Crystal & Space group & Functional & Incompressibility [GPa] \\
\hline
rhombohedral ZrLaAs2 & R-3m & r2SCAN meta-GGA & 95 \\
tetragonal Zn5Fe2 & P4/mbm & r2SCAN meta-GGA & 104 \\